Calculated properties

- Au2SiTe4 (I-42m), (101) surface, 5.2 Å film: HSE06 hybrid DFT (remark: doubtful: it includes the strain energy of another functional's geometry) specific surface energy 0.17 J/m^2
- Mo<sub>6</sub>Cr<sub>7</sub>(10-11) (R-3m), 12.3 Å slab: r2SCAN meta-GGA specific surface energy 3.24 J/m^2
- fcc Al(001), 10.0 Å slab: DFT (PBEsol) specific surface energy 1.10 J/m^2; vs lab value: Al (Fm-3m): mean surface energy = 1.14 J/m² (at 23-32% of melting temperature, possibly oxidized surface, void annealing)
- zinc-blende AlAs(110) (F-43m), 16.1 Å slab: DFT (PBEsol) specific surface energy 0.81 J/m^2
- FePtCu(100) (Imm2), 6.7 Å slab: DFT (PBEsol) specific surface energy 2.28 J/m^2
- TaVW<sub>4</sub>(110) (P4/mmm), 8.9 Å slab: MACE-MPA-0 (machine-learned potential) specific surface energy 3.04 J/m^2
- La2Y4Sn3O2 (I4/mmm), (101) surface, 9.1 Å film: HSE06 hybrid DFT (remark: doubtful: it includes the strain energy of another functional's geometry) specific surface energy 0.98 J/m^2
- Pd<sub>2</sub>Ag<sub>2</sub>Al(110) (I4/mmm), 8.2 Å slab: HSEsol (remark: doubtful: it includes the strain energy of another functional's geometry) specific surface energy 1.39 J/m^2
- Ti<sub>2</sub>Nb(001) (I4/mmm), 8.7 Å slab: HSE06 hybrid DFT (remark: doubtful: it includes the strain energy of another functional's geometry) specific surface energy 1.62 J/m^2
- M'-type GdTaO<sub>4</sub>(010), 10.9 Å slab: r2SCAN meta-GGA (remark: doubtful: it includes the strain energy of another functional's geometry) specific surface energy 0.79 J/m^2
- Y<sub>4</sub>Ag(101) (I4/mmm), 10.4 Å slab: SOGGA (remark: doubtful: it includes the strain energy of another functional's geometry) specific surface energy 1.27 J/m^2
- TaFeGe(11-20) (P6<sub>3</sub>mc), 4.1 Å slab: HSEsol (remark: doubtful: it includes the strain energy of another functional's geometry) specific surface energy 1.61 J/m^2
- TiNb<sub>2</sub>Ru<sub>3</sub>(110) (P4/mmm), 4.3 Å slab: DFT (PBEsol) specific surface energy 2.41 J/m^2
- SrCrO<sub>4</sub>(001) (I4<sub>1</sub>/a), 9.2 Å slab: r2SCAN+rVV10 specific surface energy 0.61 J/m^2
- ordered ScTe<sub>0.5</sub>S<sub>0.5</sub>(11-20) (P6<sub>3</sub>/mmc), 3.8 Å slab: HSE06 hybrid DFT (remark: doubtful: it includes the strain energy of another functional's geometry) specific surface energy 0.63 J/m^2
- CoCu<sub>3</sub>Sn<sub>6</sub>(001) (P2<sub>1</sub>/c), 18.2 Å slab: DFT (PBEsol) specific surface energy 0.88 J/m^2
- Cd3Hg2S2Te3 (R3m), (11-20) surface, 4.4 Å film: DFT (PBEsol) specific surface energy 0.18 J/m^2
- BaIr<sub>2</sub>In<sub>5</sub>(100) (Immm), 10.9 Å slab: r2SCAN meta-GGA specific surface energy 0.93 J/m^2
- La5Ag4Cu (P4/mmm), (101) surface, 7.2 Å film: HSE06 hybrid DFT (remark: doubtful: it includes the strain energy of another functional's geometry) specific surface energy 0.91 J/m^2
- Zr<sub>2</sub>TiAu(110) (P4/mmm), 8.8 Å slab: EAM (force field) specific surface energy 1.32 J/m^2
- Pd<sub>2</sub>CuIn(11-20) (P3m1), 4.4 Å slab: HSE06 hybrid DFT (remark: doubtful: it includes the strain energy of another functional's geometry) specific surface energy 0.98 J/m^2
- WRhPt(100) (Imm2), 6.8 Å slab: DFT (PBEsol) specific surface energy 3.04 J/m^2
- YRhPdZn(110) (F-43m), 4.5 Å slab: r2SCAN+D3(BJ)-ATM specific surface energy 1.23 J/m^2
- GeSiC(110) (I4<sub>1</sub>md), 4.7 Å slab: r2SCAN+SOC (remark: doubtful: it includes the strain energy of another functional's geometry) specific surface energy 1.12 J/m^2
- Ti<sub>2</sub>GaC MAX phase(10-10) (P6<sub>3</sub>/mmc), 13.2 Å slab: HSE06 hybrid DFT (remark: doubtful: it includes the strain energy of another functional's geometry) specific surface energy 2.90 J/m^2
- Ti<sub>4</sub>SnPN<sub>2</sub>(11-20) (P-6m2), 6.2 Å slab: r2SCAN meta-GGA specific surface energy 1.80 J/m^2
- PdCuZnAl (P4mm), (110) surface, 10.7 Å film: HISS (remark: doubtful: it includes the strain energy of another functional's geometry) specific surface energy 1.33 J/m^2
- GaAl<sub>2</sub>N<sub>3</sub>(100) (I-4m2), 6.3 Å slab: DFT (PBEsol) specific surface energy 2.24 J/m^2
- Ir<sub>3</sub>Rh<sub>5</sub>(110) (P4/mmm), 9.5 Å slab: DFT (PBEsol) specific surface energy 3.05 J/m^2
- V<sub>2</sub>RhPd<sub>2</sub>(110) (I4/mmm), 3.8 Å slab: PET-OMat-S (machine-learned potential) specific surface energy 2.04 J/m^2
- Sc2ZnAl2 (P4/mbm), (100) surface, 6.5 Å film: HSE06 hybrid DFT (remark: doubtful: it includes the strain energy of another functional's geometry) specific surface energy 1.56 J/m^2
- Mo2CrRuN4 (P-3m1), (10-10) surface, 4.9 Å film: MACE-MPA-0 (machine-learned potential) specific surface energy 1.22 J/m^2